Calculated properties

We ran r²SCAN on orthorhombic Ba2Ca in Pnma and found that its electrons per atom (filled shells, Ba 5p) is 6.0 and its band centre from the Fermi level (filled shells, Ba 5p) is -14.61 eV.
When orthorhombic Zr2TaAu in Pmmm is calculated with r²SCAN, the electrons per atom (filled shells, Zr 4d) is 3.1, the band centre from the Fermi level (filled shells, Zr 4d) is -1.86 eV, the electrons per atom (filled shells, Ta 5d) is 4.0, the band centre from the Fermi level (filled shells, Ta 5d) is -1.48 eV, the electrons per atom (filled shells, Au 5d) is 9.5 and the band centre from the Fermi level (filled shells, Au 5d) is -5.35 eV.
We ran r²SCAN on LaPd5Au2 in I4/mmm and found that its electrons per atom (filled shells, Au 5d) is 9.7 and its band centre from the Fermi level (filled shells, Au 5d) is -3.90 eV.
When tetragonal Ba2Rh3PdBi4 in P-4m2 is calculated with r²SCAN+rVV10, the electrons per atom (filled shells, Ba 5p) is 6.0, the band centre from the Fermi level (filled shells, Ba 5p) is -13.54 eV, the electrons per atom (filled shells, Rh 4d) is 8.6, the band centre from the Fermi level (filled shells, Rh 4d) is -2.03 eV, the electrons per atom (filled shells, Pd 4d) is 9.4 and the band centre from the Fermi level (filled shells, Pd 4d) is -3.00 eV.
We ran r²SCAN on monoclinic Ag6AuIn2 in C2/m and found that its electrons per atom (filled shells, In 5p) is 2.6 and its band centre from the Fermi level (filled shells, In 5p) is -3.45 eV.
When triclinic AgZn3GaS5 in P1 is calculated with r²SCAN, the electrons per atom (filled shells, Ag 4d) is 9.8, the band centre from the valence band top (filled shells, Ag 4d) is -2.59 eV, the electrons per atom (filled shells, Zn 3d) is 10, the band centre from the valence band top (filled shells, Zn 3d) is -6.40 eV, the electrons per atom (filled shells, Ga 4s) is 1.0 and the band centre from the valence band top (filled shells, Ga 4s) is -8.24 eV.
When tetragonal La12Fe2In3 in I4/mmm is calculated with r²SCAN, the electrons per atom (filled shells, In 5s) is 1.2, the band centre from the Fermi level (filled shells, In 5s) is -5.29 eV, the electrons per atom (filled shells, In 5p) is 2.2 and the band centre from the Fermi level (filled shells, In 5p) is -1.27 eV.
We ran r²SCAN on monoclinic Ca2Au2InAl3 in Cm and found that its electrons per atom (filled shells, Au 5d) is 9.6, its band centre from the Fermi level (filled shells, Au 5d) is -5.58 eV, its electrons per atom (filled shells, In 5s) is 1.3, its band centre from the Fermi level (filled shells, In 5s) is -5.81 eV, its electrons per atom (filled shells, In 5p) is 2.6 and its band centre from the Fermi level (filled shells, In 5p) is -2.85 eV.
When hexagonal DyNi2Ga3 in P6/mmm is calculated with r²SCAN, the electrons per atom (filled shells, Ga 4p) is 2.4 and the band centre from the Fermi level (filled shells, Ga 4p) is -3.87 eV.
When tetragonal Ca2TiPt4Ga3 in P-4m2 is calculated with r²SCAN, the electrons per atom (filled shells, Ga 4p) is 2.5 and the band centre from the Fermi level (filled shells, Ga 4p) is -3.42 eV.
We ran r²SCAN on Y4GeCBi in Cmcm and found that its electrons per atom (filled shells, Y 4d) is 1.9, its electrons per atom (filled shells, Ge 4s) is 1.4, its band centre from the Fermi level (filled shells, Ge 4s) is -8.43 eV, its electrons per atom (filled shells, Ge 4p) is 3.4, its band centre from the Fermi level (filled shells, Ge 4p) is -2.16 eV and its electrons per atom (filled shells, C 2p) is 3.3.
When monoclinic Rb2Nb2P2S11 in P2_1/m is calculated with r²SCAN+rVV10, the electrons per atom (filled shells, Rb 4p) is 6.0, the band centre from the valence band top (filled shells, Rb 4p) is -10.56 eV, the electrons per atom (filled shells, Nb 4d) is 3.9, the band centre from the valence band top (filled shells, Nb 4d) is -2.96 eV, the electrons per atom (filled shells, P 3p) is 2.8 and the electrons per atom (filled shells, S 3p) is 4.5.
We ran r²SCAN on tetragonal Hf5MnZn4 in P4/mmm and found that its electrons per atom (filled shells, Hf 5d) is 3.5, its band centre from the Fermi level (filled shells, Hf 5d) is -2.01 eV, its electrons per atom (filled shells, Mn 3d) is 6.0, its band centre from the Fermi level (filled shells, Mn 3d) is -1.37 eV, its electrons per atom (filled shells, Zn 3d) is 9.9 and its band centre from the Fermi level (filled shells, Zn 3d) is -7.39 eV.
When monoclinic InNpI4 in C2/c is calculated with r²SCAN+rVV10, the electrons per atom (filled shells, In 5s) is 2.0, the band centre from the valence band top (filled shells, In 5s) is -3.00 eV, the electrons per atom (filled shells, In 5p) is 1.0, the electrons per atom (filled shells, Np 6d) is 1.9, the electrons per atom (filled shells, Np 5f) is 4.2 and the band centre from the valence band top (filled shells, Np 5f) is -0.71 eV.
We ran r²SCAN on monoclinic Ca2LuBiO6 in P2_1/c and found that its electrons per atom (filled shells, Lu 5d) is 1.3, its band centre from the valence band top (filled shells, Lu 5d) is -2.28 eV, its electrons per atom (filled shells, Lu 4f) is 14, its band centre from the valence band top (filled shells, Lu 4f) is -1.32 eV, its electrons per atom (filled shells, Bi 6s) is 1.0 and its band centre from the valence band top (filled shells, Bi 6s) is -8.33 eV.
When RaAl(BO3)F2 in P-62c is calculated with r²SCAN, the electrons per atom (filled shells, Al 3p) is 0.6, the band centre from the valence band top (filled shells, Al 3p) is -4.09 eV, the electrons per atom (filled shells, B 2p) is 1.1, the band centre from the valence band top (filled shells, B 2p) is -3.72 eV, the electrons per atom (filled shells, O 2p) is 5.1 and the band centre from the valence band top (filled shells, O 2p) is -2.10 eV.
We ran r²SCAN on trigonal Ba3Sc2NbO9 in P-3m1 and found that its electrons per atom (filled shells, O 2p) is 5.1 and its band centre from the Fermi level (filled shells, O 2p) is -1.71 eV.
We ran r²SCAN on orthorhombic CaPdGa2Si in Cmcm and found that its electrons per atom (filled shells, Si 3p) is 3.1 and its band centre from the Fermi level (filled shells, Si 3p) is -3.55 eV.
We ran r²SCAN+rVV10 on triclinic C12H14N2O5 in P-1 and found that its electrons per atom (filled shells, C 2p) is 2.6, its band centre from the valence band top (filled shells, C 2p) is -5.22 eV, its electrons per atom (filled shells, H 1s) is 0.6, its band centre from the valence band top (filled shells, H 1s) is -5.69 eV, its electrons per atom (filled shells, O 2p) is 4.8 and its band centre from the valence band top (filled shells, O 2p) is -3.36 eV.
When hexagonal Ca3CoGa3Ge2 in P-62m is calculated with r²SCAN, the electrons per atom (filled shells, Co 3d) is 7.8, the band centre from the Fermi level (filled shells, Co 3d) is -1.86 eV, the electrons per atom (filled shells, Ga 4s) is 1.3, the band centre from the Fermi level (filled shells, Ga 4s) is -6.14 eV, the electrons per atom (filled shells, Ga 4p) is 2.5 and the band centre from the Fermi level (filled shells, Ga 4p) is -2.79 eV.
We ran r²SCAN on Y2IrAuAl4 in Amm2 and found that its electrons per atom (filled shells, Y 4d) is 2.1, its band centre from the Fermi level (filled shells, Y 4d) is -2.38 eV, its electrons per atom (filled shells, Ir 5d) is 8.2, its band centre from the Fermi level (filled shells, Ir 5d) is -2.92 eV, its electrons per atom (filled shells, Au 5d) is 9.5 and its band centre from the Fermi level (filled shells, Au 5d) is -5.95 eV.
When orthorhombic Ba2In3Ge in Pmm2 is calculated with r²SCAN, the electrons per atom (filled shells, Ba 5p) is 6.0, the band centre from the Fermi level (filled shells, Ba 5p) is -14.02 eV, the electrons per atom (filled shells, In 5s) is 1.2, the band centre from the Fermi level (filled shells, In 5s) is -5.85 eV, the electrons per atom (filled shells, In 5p) is 2.6 and the band centre from the Fermi level (filled shells, In 5p) is -2.19 eV.
When tetragonal Y2CuGa5 in I4mm is calculated with r²SCAN, the electrons per atom (filled shells, Ga 4p) is 2.1 and the band centre from the Fermi level (filled shells, Ga 4p) is -2.89 eV.
We ran r²SCAN+rVV10 on monoclinic C8H12N2O6 in P2_1/c and found that its electrons per atom (filled shells, N 2p) is 3.4 and its band centre from the valence band top (filled shells, N 2p) is -3.63 eV.